DFT results

Within r2SCAN+rVV10//rev-vdW-DF2, CH2CNC/Ir(111) (remark: the same calculation in rev-vdW-DF2 missed its lab check) is found to have a formation energy (against CH4(g), NH3(g) and H2(g)) of 4.45 eV.
An In atom (bonded to 6 O; 2.61 Å from the defect) at interstitial H (charge +1; as a hydroxyl; nearest metals Ga at 2.3 Å, Ga at 2.5 Å, Ga at 2.5 Å, In at 2.6 Å and Zn at 3.0 Å) in amorphous In-Ga-Zn oxide (In:Ga:Zn = 2:2:1) was studied in DFT (r2SCAN) (remark: such values missed their lab check, which had only other elements; a learned potential made the glass), where its quadrupole coupling C_Q of ¹¹⁵In equals 138 MHz and its field-gradient asymmetry η equals 0.72.
Within RPBE//rev-vdW-DF2, the reaction CH$_{3}$OH* + F* → CH$_{3}$O* + HF* on the Rh(111) surface (remark: a lower minimum lies just before the saddle) is found to have an activation barrier from the separately adsorbed reactants of 0.07 eV.
The reaction Si-H* + GeH4 → Si-GeH3* + H2 on Si(110), with one H on each top Si atom (1.25 nm² cell, gas at 10 Pa) was studied in transition-state theory on rev-vdW-DF2//r2SCAN+rVV10 (remark: this method missed its lab check on sticking probabilities), where its Arrhenius activation energy of the reaction from the adsorbed state (250 °C) equals 2.11 eV, its log10 of the rate constant of the reaction from the adsorbed state in s⁻¹ (250 °C) equals -8.5 and its log10 of the reaction probability per collision (250 °C) equals -21.7.
Within r2SCAN molecular dynamics, a PKA on the Al sublattice of aluminium oxide (Al$_{2}$O$_{3}$) (corundum structure, PKA coordinated by 6 O, 190-atom supercell, T = 0 K, recoil toward a neighbor about 3° off that bond axis, 3° from the direction to a bonded neighbor, 115° from the c axis, impact parameter 0.1 Å with the O atom 1.9 Å ahead) is found to have a greatest kinetic energy of any other atom (after a recoil of 39.1 eV) of 25.6 eV and a greatest kinetic energy of any other atom (after a recoil of 42.8 eV) of 28.4 eV.
the reaction Ni(tmeda)* → Ni* + tmeda* on Ni-terminated δ-Ni2Si(100) (axes b < a < c) (tmeda: tetramethylethylenediamine) was studied in harmonic transition-state theory on optB88-vdW//rev-vdW-DF2 (remark: the same calculation in rev-vdW-DF2 missed its lab check on barriers), where its log10 of the forward rate constant in s⁻¹ (200 °C) equals 4.8, its log10 of the forward rate constant in s⁻¹ (300 °C) equals 6.3, its log10 of the forward rate constant in s⁻¹ (400 °C) equals 7.4 and its log10 of the backward rate constant in s⁻¹ (300 °C, per site at unit coverages) equals 7.1.
A molybdenum self-interstitial in moly disilicide (MoSi$_{2}$) in I4/mmm was studied in r2SCAN + dilute-defect thermodynamics (remark: not checked against measurements; a host atom left its site as it relaxed; may not be converged with the cell's size), where its effective formation energy at low temperature (stoichiometric crystal) equals 8.99 eV.
The reaction MoCl5 → MoCl5* (between the inhibitors) at a full inhibitor layer of ethanol (bound by EtOH → C2H5O* + ½ H2; 6.7 per nm²) on clean (110) surface of tungsten (A = 1.48 nm², P = 10 Pa) was studied in transition-state theory on r2SCAN+rVV10 (remark: not checked against measurements; each molecule is taken to wait as the bound ion; from a constrained structure, not a true saddle; the adsorbed precursor is ionized, so this holds only at about one per cell; the inhibitors move aside, over an unknown barrier; the top may be a constrained point on the way into the layer; with estimated vibrations), where its log10 of the prefactor of the reaction from the adsorbed state in s⁻¹ (400 °C) equals 12.2 and its log10 of the rate constant of the reaction from the adsorbed state in s⁻¹ (400 °C) equals -1.4.
Within r2SCAN-D4//ωB97X-D3(BJ), CH$_{3}$F → CH$_{3}$ + F (gas phase) (remark: not checked against measurements) is found to have a bond dissociation energy at 0 K of 4.52 eV.
Y–Ge co-doped polar o-phase ZrO$_{2}$ (Pca2_1) with Y on 6.25% and Ge on 3.12% of cation sites, compensated by vacancies on 1.56% of O sites (stress-free, one Zr$_{29}$Y$_{2}$GeO$_{63}$ SQS, homogeneous ferroelectric reversal, oxygen shifting across the cation planes via the Pbcm phase) was studied in DFT-PBEsol (remark: the same calculation in r2SCAN+rVV10 missed its lab check; real films switch at far lower fields), where its intrinsic coercive field from the path's steepest slope (forward) equals 17.6 MV/cm and its intrinsic coercive field from the path's steepest slope (backward) equals 15.9 MV/cm.
oxygen vacancy near the a-Al$_{2}$O$_{3}$/a-InGaZn$_{4}$O$_{7}$ interface (site in the amorphous InGaZn$_{4}$O$_{7}$ film, 6.7 Å off interface 2, bonds to 1 gallium, 1 indium and 1 zinc) was studied in hybrid DFT (HSE06) (remark: one site in one model; the glass itself may hold the carrier; not converged with the cell's size; a lower structure may be missing; this method missed its lab check), where its transition level above valence band of amorphous InGaZn4O7 (+2/0) equals 1.83 eV, its transition level below conduction band of amorphous InGaZn4O7 (+2/0) equals 0.65 eV, its transition level above valence band of amorphous Al2O3 (+2/0) equals 2.12 eV and its transition level below conduction band of amorphous Al2O3 (+2/0) equals 3.32 eV.
Within HSE06-D3//r2SCAN+rVV10, SiMe2(NMe2)2 adsorbed on a free monolayer of h-BN (coverage 0.74 per nm², intact) (remark: not checked against measurements) is found to have an adsorption energy (negative if bound) of -0.52 eV.
the aqueous equilibrium [SiO(OH)3]⁻ + C2H5NO2 ⇌ [Si(C2H4NO2)(OH)4]⁻ (ligand, in any protonation state: glycinate) was studied in r2SCAN-D4/SMD//B3LYP-D4 with 12 explicit outer waters (remark: not checked against measurements, and ωB97M-V/SMD's mean absolute error on binding constants is 1.8 log units), where its log10 of the equilibrium constant at 25 °C equals -9.3.
Within PBEsol ΔSCF on r2SCAN+rVV10 geometries, an Al atom (bonded to 2 C and Cl, and to O of the surface) of intact adsorbed AlMe2Cl on (101) surface of α-cristobalite SiO$_{2}$ with a single-silanol density of 4.9 nm⁻² (surface concentration Γ = 0.61 nm⁻²) (remark: its lab check passed, but had no case like this; its calibration, in a metal, may not carry over) is found to have a core-level Al 2p3/2 binding energy (from the vacuum level of the adsorbate-free surface, calibrated to one measured line) of 79.12 eV.
the isolated neutral Se–Zr diatomic system (zero of energy at infinitely separated atoms, lowest electronic state obtained) was studied in scalar-relativistic LDA (remark: not checked against measurements), where its interaction energy (0.3 Å apart) equals 8601.5 eV, its interaction energy (0.35 Å apart) equals 5787.7 eV, its interaction energy (0.4 Å apart) equals 4002.8 eV, its interaction energy (0.45 Å apart) equals 2883.7 eV, its interaction energy (0.5 Å apart) equals 2135.4 eV and its interaction energy (0.6 Å apart) equals 1132.9 eV.
Within ωB97X-D3(BJ), gaseous Al(tBu)Cl2 (name: (tert-butyl)dichloroaluminium) is found to have a zero-point energy of 3.401 eV.